Simulation summary

Si0.5Ge0.5(001)-(2×1) at the Si in-plane lattice parameter (ε = −2.0%), otherwise clean, reaction SiHCl* → SiH* + Cl* (decomposition of an adsorbed fragment; the group's Cl moves to a surface Si atom that is two bonds from its site) bridging the two atoms of one dimer (Si and Si), lateral cell area of 2.36 nm² by r²SCAN+rVV10 (remark: one random arrangement of the alloy) → length of the new Cl-Si bond in the product 2.09 Å